Simulation summary

[HSE06 hybrid DFT] RbMgH3 (space group Pm-3m): computed least direct gap = 5.46 eV
[HSE06 hybrid DFT] Sr₃Ga₂TiO₈ (space group #7): computed least direct gap = 3.04 eV